Simulation summary

Compound & Space group & Method & Volume [Å³/atom] \\
\hline
Nb2SiAs & P63/mmc & MACE-MPA-0 (machine-learned potential) & 17 \\